{"formula": "hcp Au", "sg": "P63/mmc", "case": "(10-10) surface, 5.0 Å film", "xc": "PBE", "mean distance to the nearest neighbour [Å]": 2.849, "distance between the film's outermost nuclei [Å]": 2.656, "shortest distance between two atoms [Å]": 2.849}
{"formula": "α-Bi2Pd", "case": "(010) surface plane, 8.7 Å slab", "xc": "PET-OMAD-S (machine-learned potential)", "surface energy [J/m2]": 0.68}
{"formula": "Sc2Ge2Te5", "sg": "#164", "case": "sulfur incorporated on the tellurium sublattice (next to 6 Ge), 1 out of 20", "xc": "LDA", "calculated widest gap near the Fermi level [eV]": 0.548, "calculated gap between filled and empty levels [eV]": 0.548}
{"formula": "L10 NiZn", "sg": "#123", "case": "(110) surface plane, 9.6 Å slab", "xc": "r2SCAN", "remark": "doubtful: it includes the strain energy of another functional's geometry", "surface energy [J/m2]": 1.87}
{"formula": "RbCd4As3", "sg": "#166", "case": "(11-20) surface plane, 11.2 Å slab", "xc": "PBE", "work function [eV]": 3.90}
{"formula": "lead monotelluride (PbTe)", "sg": "#194", "case": "(010) surface plane, 15.5 Å slab", "xc": "revTPSS", "remark": "doubtful: it includes the strain energy of another functional's geometry", "surface energy [J/m2]": 0.28}
{"formula": "BaZn2", "sg": "#74", "xc": "PET-OMat-S (machine-learned potential)", "volume [Å³/atom]": 28.6}
{"formula": "3R-molybdenum(IV) selenide", "sg": "#160", "xc": "r2SCAN+rVV10", "volume [Å³/atom]": 20.7}